Simulation summary

We ran MS2 on a two-dimensional crystal of VReSe3S (remark: doubtful: it includes the strain energy of another functional's geometry) and found that its E_mix (reference: VReS4 and VReSe4 sheets of the same type) is -0.117 meV per atom.